Q: What does r²SCAN+rVV10//rev-vdW-DF2 give for the splitting of surface-bound SiH₂N(C(CH₃)(NCH(CH₃)₂))(CH(CH₃)₂) into surface-bound SiH₂ and N,N'-diisopropylacetamidinate fragments on the Si-terminated (111) face of NiSi₂ (iPr-amd: N,N'-diisopropylacetamidinate) (remark: not checked against measurements)?
A: The reaction energy with each species adsorbed separately is 0.06 eV.